Simulation summary

HISS run on a Ga vacancy with added 2 H near the interface of Al2O3 on As-terminated In0.5Ga0.5As(001), 5.4 Å into the In0.5Ga0.5As from interface 1, the upper As-terminated (001) face of In0.5Ga0.5As against Al2O3 (remark: one site in one model; the same calculation in HSE06 missed its lab check) finished: +1/-1 trap level above the In₀.₅Ga₀.₅As valence band edge = 0.14 eV